Calculated properties

r2SCAN run on Nb2Ru4LiIn [P4/mmm] finished: density = 9.774 g/cm³, mean distance to the nearest neighbour = 2.682 Å, mean distance from Li to its 8 nearest neighbours = 2.665 Å, mean distance from In to its 8 nearest neighbours = 2.732 Å
HSE06 run on Ti2Sn [P63/mmc], Hf substituting for Ti (14-fold site), 1 in 24 finished: density of states within about 0.4 eV of the Fermi level = 0.428 states/eV per atom
r2SCAN run on ordered In0.5Ga0.5P0.25Sb0.75 [#166], (11-20) surface plane, 9.9 Å thick film (remark: doubtful) finished: density of states within about 0.2 eV of the Fermi level = 0.394 states/eV per atom
PBEsol run on TiNb2 [#139], substitutional tantalum impurity at the titanium site (Ta(Ti)), 1/9 substitution finished: substitution energy = -0.11 eV
HISS run on Sc2IrAg [P4/mmm] finished: density of states within about 0.4 eV of the Fermi level = 0.416 states/eV per atom
r2SCAN run on Ba2CuGa7 [#21], substitutional aluminum impurity at the gallium site (Al(Ga)) (site 1 of 5), 1/21 substitution finished: substitution energy = 0.14 eV
HSE06 run on NbPt4Pd2 [#12], (110) surface plane, 10.7 Å thick film finished: density of states within about 0.2 eV of the Fermi level = 0.427 states/eV per atom
DD-RSH-CAM run on ordered Hf0.75Zr0.25S1.5Se0.5 [#6], neutral selenium vacancy (V(Se)) (next to 1 Hf and 2 Zr), 24-atom simulation cell (remark: doubtful: the moment doesn't fit the electron count, so bands are partly filled on this k-mesh) finished: calculated widest gap near the Fermi level = 0.627 eV, calculated gap between filled and empty levels = 0.000 eV, net spin moment of the cell = 1 μB, largest spin moment on one atom = 0.106 μB
r2SCAN run on BaIn2Te4 [#97], neutral tellurium antisite on the indium site (Te(In)), supercell size: 28 atoms, reference: pure elements finished: defect formation energy = 2.78 eV
RS-DDH run on Sc2ZnO4 [#160], neutral scandium vacancy (V(Sc)) (6-fold site), 28-atom simulation cell finished: calculated widest gap near the Fermi level = 2.995 eV, calculated gap between filled and empty levels = 1.712 eV, net spin moment of the cell = 3 μB, largest spin moment on one atom = 0.728 μB
DD-r²SCANH+SOC run on RbGaH2 [#62], substitutional indium impurity at the gallium site (In(Ga)), 1/16 substitution finished: calculated widest gap near the Fermi level = 2.662 eV, calculated gap between filled and empty levels = 2.662 eV
LDA run on Mo3S5Te, P substituting for S (site 3 of 5) in a sheet, 1 in 15 finished: net spin moment of the cell = 0.990 μB, largest spin moment on one atom = 0.306 μB